r2SCAN+rVV10 gives a substrate-free HfO2 film with a thickness of 2 cation layers, cut parallel to the (100) plane of the polar Pca21 crystal (polar c axis, optimized in-plane lattice constants, as-cut surface areas used, unpassivated) (remark: not checked against measurements; the film left that phase as it relaxed, and what it became depends on the search) a mean bond length in cation layer 1 (counted from the surface, mean of both faces) of 2.043 Å.